Computed values

Ca2MoN3 (space group C2/c) | r²SCAN | plasma frequency: 0.78 eV | rms Fermi velocity: 1.35 ×10⁵ m/s | resistivity times mean free path: 123 ×10⁻¹⁶ Ω m² | lowest plasma frequency: 0.65 eV | highest plasma frequency: 0.89 eV | resistivity times mean free path along best axis: 94.2 ×10⁻¹⁶ Ω m²
ScAuAl2 (space group P4/mmm) | r²SCAN | plasma frequency: 5.80 eV | rms Fermi velocity: 8.12 ×10⁵ m/s | resistivity times mean free path: 12.2 ×10⁻¹⁶ Ω m² | lowest plasma frequency: 5.77 eV | highest plasma frequency: 5.87 eV | resistivity times mean free path along best axis: 11.6 ×10⁻¹⁶ Ω m²
MnNiAs4 (space group P2/m) | r²SCAN | plasma frequency: 3.65 eV | rms Fermi velocity: 4.75 ×10⁵ m/s | resistivity times mean free path: 19.2 ×10⁻¹⁶ Ω m² | lowest plasma frequency: 2.54 eV | highest plasma frequency: 4.60 eV | resistivity times mean free path along best axis: 13.3 ×10⁻¹⁶ Ω m²
Nb2PtZn (space group Pmmm) | r²SCAN | plasma frequency: 5.84 eV | rms Fermi velocity: 5.96 ×10⁵ m/s | resistivity times mean free path: 9.43 ×10⁻¹⁶ Ω m² | lowest plasma frequency: 5.25 eV | highest plasma frequency: 6.37 eV | resistivity times mean free path along best axis: 7.85 ×10⁻¹⁶ Ω m²
Hf10RuSb5 (space group I422) | r²SCAN | plasma frequency: 2.19 eV | rms Fermi velocity: 2.90 ×10⁵ m/s | resistivity times mean free path: 32.5 ×10⁻¹⁶ Ω m² | lowest plasma frequency: 1.52 eV | highest plasma frequency: 3.12 eV | resistivity times mean free path along best axis: 17.0 ×10⁻¹⁶ Ω m²
Sr2MgPt4Sb3 (space group P-4m2) | r²SCAN | plasma frequency: 4.21 eV | rms Fermi velocity: 6.19 ×10⁵ m/s | resistivity times mean free path: 18.3 ×10⁻¹⁶ Ω m² | lowest plasma frequency: 3.90 eV | highest plasma frequency: 4.36 eV | resistivity times mean free path along best axis: 16.0 ×10⁻¹⁶ Ω m²
Pd3Cu2Au4 (space group C2/m) | r²SCAN | plasma frequency: 5.93 eV | rms Fermi velocity: 8.06 ×10⁵ m/s | resistivity times mean free path: 11.9 ×10⁻¹⁶ Ω m² | lowest plasma frequency: 5.51 eV | highest plasma frequency: 6.39 eV | resistivity times mean free path along best axis: 10.9 ×10⁻¹⁶ Ω m²
Hf3Nb2Sn3 (space group P63/mcm) | r²SCAN | plasma frequency: 2.35 eV | rms Fermi velocity: 2.62 ×10⁵ m/s | resistivity times mean free path: 25.5 ×10⁻¹⁶ Ω m² | lowest plasma frequency: 2.03 eV | highest plasma frequency: 2.89 eV | resistivity times mean free path along best axis: 19.7 ×10⁻¹⁶ Ω m²